Calculated properties

| formula | space group | case | method | remark | work function Φ [eV] |
|---|---|---|---|---|---|
| BaPdCuGa2 | P4/nmm | (110) slab, 4.4 Å film | r²SCAN | doubtful | 2.82 |